Simulation summary

CaLaF5 (P4/mmm) by DFT-r2SCAN -> calculated energy gap 5.9 eV
Na5Cr3O8 (C2) by r2SCAN+U -> largest atomic magnetic moment 2.42 Bohr magnetons, spontaneous magnetization 0.49 T, E(lowest non-FM order) − E(FM) 12 meV per magnetic atom
Co4F15 (P1) by r2SCAN+U -> calculated energy gap 1.0 eV
CmHfTa3C5 (R3m) by DFT-HSE06 -> calculated energy gap 0.0 eV
CsKKr4Te (P-6m2) by DFT-r2SCAN -> mass density 3.36 g/cm3, atomization energy per atom 0.94 eV/atom
CaMg2Sb2 (P-3m1) by DFT-r2SCAN -> mass density 3.87 g/cm3, signed distance to the hull of all other phases (positive above) -98 meV per atom, atomization energy per atom 3.01 eV/atom [lab value: density 3.95 g/cm³ (Al2CaSi2 type, direct density measurement)]
LiZn2AlS4 (I-42m) by PBE0 -> electronic band gap at the PBE0 level 4.81 eV
Y6PtI10 (P-1), start: r²SCAN by GW (G0W0 from r2SCAN) -> calculated energy gap 1.3 eV